Computed values

According to PBEsol ΔSCF on r²SCAN+rVV10 geometries, a surface Ga atom (bonded to 4 O, and to N of the adsorbate; 0.8 Å below the adsorbate-free surface's top heavy atom) beside intact adsorbed Hf(NMe2)4 on amorphous InGaZnO4 surface with OH at an areal density of 6.9 nm⁻² (coverage 0.86 per nm²) (remark: its lab check passed, but had no case like this; one small patch, and a learned potential made the glass; the surface is metastable, as it has a lower form) has a core-level Ga 2p3/2 binding-energy shift (relative to the substrate's own line) of 0.04 eV.